Computed values

MgAl2Se2S2 (#81); HSE06 hybrid DFT; calculated smallest direct gap 4.127 eV; hole mass (harmonic mean over directions) 1.290 m_e
ordered AgInSe1.25S0.75 (#1), +2% biaxial (001) strain at constant perpendicular cell length; sX-LDA; calculated smallest direct gap 1.105 eV
Be2Cd3SSe4 (#44); DFT (PBEsol); calculated smallest direct gap 1.312 eV
ordered Sn0.8Ge0.2S0.2Se1.8 (#8); HSE06+D3(BJ); calculated smallest direct gap 1.161 eV
Cu4InGaAl2S8 (Amm2), +2% uniaxial strain along [100], other dimensions held; HSE06 hybrid DFT; calculated smallest direct gap 1.836 eV
C8H14O4 (#1), (010) in-plane biaxial strain of -1%; r²SCAN0 (remark: doubtful: the cell may not be fully relaxed); calculated smallest direct gap 7.994 eV
CdSiP2 (I-42d); HSE06 hybrid DFT; calculated smallest direct gap 2.015 eV; hole mass (harmonic mean over directions) 0.300 m_e [expt.: smallest direct gap 2.75 eV (chalcopyrite, 300 K, electroreflectance), hole mass 0.7 m_e (chalcopyrite)]
Ag2VPO6 (#12), (100) in-plane biaxial strain of +2%; GLLB-SC; calculated smallest direct gap 3.461 eV